First-principles data

ordered Ga0.375Al0.625As (space group P1)
functional: PET-MAD-S 1.6 (machine-learned potential)
average volume per atom: 22.9 A^3/atom